Within HISS, the (110) surface of AgZn2Ga [P4/mmm] (7.2 Å film) is found to have a work function φ of 4.46 eV. The (110) facet of Y-Ag-In compound Y₄AgIn [P4/mmm, no. 123] (10.0 Å thick film) was studied in HISS, where its work function φ equals 3.10 eV.